Simulation summary

crystal, space group, system, theory, remark, volume per atom [A^3/atom]
Mg3YTe4, Cmmm, -, r2SCAN, -, 27.6
Sb2GeTe4, I-4m2, -, PET-MAD-S 1.6 (machine-learned potential), -, 31.8
Cu4LiAl, C2/m, uniaxially strained by +2% along [001], HISS, doubtful: it relaxed to a cell whose proportions differ from the given one's by over 8%, 12.6
AsF4, P1, -, r²SCAN+D3(BJ), -, 13.6
LaRh2Ga2, P4/nmm, -, r²SCAN+rVV10, -, 18.6
IrAlO4, Pmmm, "Pmmm ordering, 50% unlike pairs", MACE-MPA-0 (machine-learned potential), -, 10.2
Li7TaO6, R3, -, HSE06, -, 9.1
δ-Pd2Al3, -, uniaxially strained by +2% along [1-100], MEAM (force field), -, 14.9
RbCu2Zn2As3, P-4m2, -, AM05, -, 20.4
Rb2YBiS4, P2/m, -, HSE06, -, 28.0
Pt5Cu7, Cm, (001)-plane biaxial strain: +3%, MEAM (force field), -, 13.5
PtZrSe3Te, Pm, -, r²SCAN+rVV10, -, 24.4